First-principles data

- H-terminated 4H-SiC(0001), reaction SiHCl(g) + H* → SiH2Cl* (insertion in a surface bond) at a surface Si atom, A = 0.98 nm² per surface cell: r2SCAN+rVV10 TS distance between the two Si atoms that become bonded 2.74 angstrom, d(Si–H) at the TS (bond formed) 1.72 angstrom, transition-state interatomic distance of the Si–H bond broken in the reaction 1.60 angstrom, lower-bound estimate of the transition structure's imaginary frequency 133 cm⁻¹